Calculated properties

We ran r²SCAN on HSE06 geometries on a La_Zr center in m-zirconia (charge +2, spin 3/2, about C1 symmetry, nucleus: Zr with 7 O at 2.03 to 2.33 Å, 5.72 Å from the atom with the most spin) (remark: a lower, rearranged state exists; the isotropic part is numerically unsure by about 3 MHz; the isotropic part lacks core polarization; in a test radical the isotropic part was over 25% off the all-electron value) and found that its isotropic component of the ⁹¹Zr hyperfine tensor is -2.23 MHz.